- In-Ga-Zn oxide (amorphous, 5:1:6 metal atomic ratio), Zn atom (bonded to 4 O at 1.98 to 2.08 Å), pristine, quenched model 4: r2SCAN with semicore states (remark: such values missed their lab check; a learned potential made the glass) ⁶⁷Zn quadrupole coupling constant (C_Q) 12.9 MHz
- In-Ga-Zn oxide (amorphous, 3:1:2 metal atomic ratio), Zn atom (bonded to 4 O and 1 H; to 5 O without the defect; 1.95 Å from the defect) at an O vacancy holding one H (charge +1; as H on metal; the missing O was bonded to 1 In and 3 Zn; nearest metals Zn at 2.0 Å, In at 2.1 Å, Zn at 2.4 Å, Zn at 2.5 Å and Zn at 3.4 Å): r2SCAN meta-GGA (remark: such values missed their lab check; a learned potential made the glass; the sign means little, as η is near 1) ⁶⁷Zn quadrupole coupling constant (C_Q) 10.5 MHz, electric-field-gradient (EFG) asymmetry η 1
- a-InGaZnO4 model prepared by cooling at 3 K/ps, Zn atom (bonded to 5 O at 1.97 to 2.34 Å), pristine, quenched model 7: HSE06 on r2SCAN geometries (remark: such values missed their lab check; a learned potential made the glass) ⁶⁷Zn quadrupole coupling constant (C_Q) 8.5 MHz
- amorphous In-Zn oxide (In:Zn = 1:1), Zn atom (bonded to 4 O; 3.23 Å from the defect) at an O vacancy holding one H (charge -1; as H on metal; the missing O was bonded to 2 In and 1 Zn; nearest metals In at 1.6 Å, In at 1.8 Å, Zn at 2.3 Å, In at 3.2 Å and In at 3.3 Å): HSE06 on r2SCAN geometries (remark: such values missed their lab check; a learned potential made the glass; the structure isn't a minimum in HSE06; it may ionize in a larger cell; metals trap two of the electrons, and in HSE06 such forms are almost never as stable as charge +1) ⁶⁷Zn quadrupole coupling constant (C_Q) 29.7 MHz
- In-Ga-Zn oxide (amorphous, 4:2:3 metal atomic ratio), Zn atom (bonded to 4 O; 3.28 Å from the defect) at interstitial H (charge -1; as H on metal; nearest metals In at 1.8 Å, In at 2.0 Å, Ga at 2.8 Å, Zn at 3.3 Å and Zn at 3.4 Å): r2SCAN meta-GGA (remark: such values missed their lab check; a learned potential made the glass; usually not the lowest form at this charge; includes a lasting rearrangement of the glass) ⁶⁷Zn quadrupole coupling constant (C_Q) 27.2 MHz, electric-field-gradient (EFG) asymmetry η 0.64
- non-crystalline Ga-Zn oxide of metal composition Ga:Zn = 2:1, Zn atom (bonded to 4 O; 2.55 Å from the defect) at interstitial H (charge -1; as a hydroxyl; nearest metals Zn at 2.6 Å, Zn at 2.6 Å, Zn at 2.6 Å, Zn at 2.7 Å and Zn at 2.7 Å): LAK on r2SCAN geometries (remark: such values missed their lab check; a learned potential made the glass; metals trap two of the electrons, and in HSE06 such forms are almost never as stable as charge +1; includes a lasting rearrangement of the glass) ⁶⁷Zn quadrupole coupling constant (C_Q) -21.8 MHz
- non-crystalline Ga-Zn oxide of metal composition Ga:Zn = 1:5, Zn atom (bonded to 4 O at 1.94 to 2.03 Å), pristine, quenched model 1: HSE06 on r2SCAN geometries (remark: such values missed their lab check; a learned potential made the glass) ⁶⁷Zn quadrupole coupling constant (C_Q) -22.2 MHz
- non-crystalline In-Zn oxide of metal composition In:Zn = 1:3, Zn atom (bonded to 4 O; 3.62 Å from the defect) at an O vacancy (charge 0; the missing O was bonded to 2 In and 2 Zn; nearest metals In at 1.4 Å, Zn at 2.1 Å, In at 2.7 Å, Zn at 3.2 Å and Zn at 3.3 Å): r2SCAN meta-GGA (remark: such values missed their lab check; a learned potential made the glass; includes a lasting rearrangement of the glass) ⁶⁷Zn quadrupole coupling constant (C_Q) 16.8 MHz, electric-field-gradient (EFG) asymmetry η 0.68
- In-Ga-Zn oxide (amorphous, 1:1:4 metal atomic ratio), Zn atom (bonded to 4 O; 3.44 Å from the defect) at an O vacancy holding one H (charge -1; as H on metal; the missing O was bonded to 1 In, 1 Ga and 2 Zn; nearest metals Zn at 1.6 Å, In at 1.6 Å, Zn at 2.1 Å, Zn at 2.4 Å and Ga at 2.9 Å): LAK on r2SCAN geometries (remark: such values missed their lab check; a learned potential made the glass; it may ionize in a larger cell; metals trap two of the electrons, and in HSE06 such forms are almost never as stable as charge +1; the sign means little, as η is near 1) ⁶⁷Zn quadrupole coupling constant (C_Q) -23.8 MHz
- In-Ga-Zn oxide (amorphous, 1:3:6 metal atomic ratio), Zn atom (bonded to 4 O; 3.97 Å from the defect) at interstitial H (charge -1; as H on metal; nearest metals Zn at 1.6 Å, Zn at 1.7 Å, Ga at 2.3 Å, Zn at 2.8 Å and In at 3.1 Å): r2SCAN meta-GGA (remark: such values missed their lab check; a learned potential made the glass; usually not the lowest form at this charge) ⁶⁷Zn quadrupole coupling constant (C_Q) -26.1 MHz, electric-field-gradient (EFG) asymmetry η 0.64
- In-Ga-Zn oxide (amorphous, 3:1:1 metal atomic ratio), Zn atom (bonded to 5 O; 2.55 Å from the defect) at interstitial H (charge +1; as a hydroxyl; nearest metals Zn at 2.5 Å, In at 2.7 Å, Zn at 2.7 Å, In at 2.8 Å and Zn at 2.8 Å): LAK on r2SCAN geometries (remark: such values missed their lab check; a learned potential made the glass) ⁶⁷Zn quadrupole coupling constant (C_Q) -11.5 MHz
- In-Ga-Zn oxide (amorphous, 5:1:3 metal atomic ratio), Zn atom (bonded to 4 O; 3.32 Å from the defect) at an O vacancy holding two H (charge 0; as two H on metals; the missing O was bonded to 3 In and 1 Ga; nearest metals Ga at 1.9 Å, In at 2.3 Å, In at 2.3 Å, In at 2.4 Å and In at 3.5 Å): r2SCAN meta-GGA (remark: such values missed their lab check; a learned potential made the glass) ⁶⁷Zn quadrupole coupling constant (C_Q) 30.1 MHz, electric-field-gradient (EFG) asymmetry η 0.83
- In-Ga-Zn oxide (amorphous, 2:1:2 metal atomic ratio), Zn atom (bonded to 5 O at 1.99 to 2.17 Å), pristine, quenched model 3: r2SCAN meta-GGA (remark: such values missed their lab check; a learned potential made the glass) ⁶⁷Zn quadrupole coupling constant (C_Q) -9.9 MHz, electric-field-gradient (EFG) asymmetry η 0.50
- amorphous In-Ga-Zn oxide (In:Ga:Zn = 2:3:1), Zn atom (bonded to 4 O; 3.60 Å from the defect) at an O vacancy (charge 0; the missing O was bonded to 1 In and 2 Ga; nearest metals Ga at 1.4 Å, Ga at 1.7 Å, In at 2.3 Å, Ga at 3.5 Å and Zn at 3.6 Å): LAK on r2SCAN geometries (remark: such values missed their lab check; a learned potential made the glass) ⁶⁷Zn quadrupole coupling constant (C_Q) 19.4 MHz
- amorphous In-Ga-Zn oxide (In:Ga:Zn = 2:1:1), Zn atom (bonded to 5 O; to 4 O without the defect; 2.45 Å from the defect) at interstitial H (charge +1; as a hydroxyl; nearest metals Zn at 2.5 Å, Ga at 2.5 Å, In at 2.6 Å, Ga at 2.7 Å and In at 2.8 Å): HSE06 on r2SCAN geometries (remark: such values missed their lab check; a learned potential made the glass) ⁶⁷Zn quadrupole coupling constant (C_Q) -34.3 MHz
- In-Ga-Zn oxide (amorphous, 4:1:1 metal atomic ratio), Zn atom (bonded to 5 O at 1.97 to 2.28 Å), pristine, quenched model 3: r2SCAN with semicore states (remark: such values missed their lab check; a learned potential made the glass) ⁶⁷Zn quadrupole coupling constant (C_Q) 33.4 MHz
- non-crystalline Ga-Zn oxide of metal composition Ga:Zn = 1:2, Zn atom (bonded to 4 O; 2.56 Å from the defect) at interstitial H (charge +1; as a hydroxyl; nearest metals Ga at 2.4 Å, Zn at 2.5 Å, Zn at 2.5 Å, Zn at 2.6 Å and Zn at 2.8 Å): HSE06 on r2SCAN geometries (remark: such values missed their lab check; a learned potential made the glass; includes a lasting rearrangement of the glass) ⁶⁷Zn quadrupole coupling constant (C_Q) 19.7 MHz
- In-Ga-Zn oxide (amorphous, 2:1:3 metal atomic ratio), Zn atom (bonded to 4 O and 1 H; to 4 O without the defect; 1.65 Å from the defect) at interstitial H (charge -1; as H on metal; nearest metals Zn at 1.6 Å, Zn at 1.7 Å, In at 2.9 Å, In at 3.1 Å and Zn at 3.3 Å): HSE06 on r2SCAN geometries (remark: such values missed their lab check; a learned potential made the glass; usually not the lowest form at this charge) ⁶⁷Zn quadrupole coupling constant (C_Q) 15.3 MHz
- amorphous In-Ga-Zn oxide (In:Ga:Zn = 1:1:2), Zn atom (bonded to 4 O at 1.91 to 2.02 Å), defect-free, quenched sample 1: LAK on r2SCAN geometries (remark: such values missed their lab check; a learned potential made the glass; the sign means little, as η is near 1) ⁶⁷Zn quadrupole coupling constant (C_Q) -22.9 MHz